Calculated properties

The (010) surface of TiTa2NbO8 in Imm2 (3.4 Å film) was studied in r2SCAN meta-GGA (remark: doubtful), where its magnetic moment equals 0.05 μ_B/atom.
Within DFT (PBEsol), the (111) surface of L12 Fe3Ga in Pm-3m (8.3 Å film) is found to have a magnetic moment of 1.73 μ_B/atom.
Within WC, Ta2VCo6Ni3 in R3m is found to have a magnetic moment of 0.11 μ_B/atom.
FeMoSi2 in P2_1 was studied in DFT (PBE), where its magnetic moment equals 0.17 μ_B/atom.